compound, symmetry, system, theory, remark, shortest distance between the two Ni atoms [Å]
Ga7NiSb8, Fmm2, close pair, r²SCAN, -, 4.148
Fe7NiRh2Ta2, Cmm2, pair in the close arrangement, GGA-PBEsol, -, 2.362
Al8Fe3NiZr6, P-1, dopants on mutually distant sites, r²SCAN, not the ground state, 5.114
Ga2Mn2NiPd9, Cmmm, dopant pair: middle, r²SCAN, -, 4.037